First-principles data

Ba5Bi2O9(O2) (C2) / r2SCAN / density 6.84 g/cm³
SnPd6Ti5 (Immm) / r2SCAN / states at the Fermi level 0.72 per eV per atom